Calculated properties

With RPBE on r²SCAN geometries, we obtain for vacancy-assisted Ag migration in IrAl intermetallic (space group Pm-3m, cubic) (substitutional on the Ir site, paired with V_Ir) (remark: the same calculation in r2SCAN missed its lab check; an upper bound) an activation energy of diffusion at a fixed vacancy concentration of 4.23 eV.

Calculations on vacancy-assisted Os migration in tantalum mononitride (space group P-6m2, hexagonal) (substitutional on the N site, paired with V_N) with RPBE on r²SCAN geometries (remark: the same calculation in r2SCAN missed its lab check; may not be converged with the cell's size) yield an activation energy of diffusion at a fixed vacancy concentration of 1.30 eV.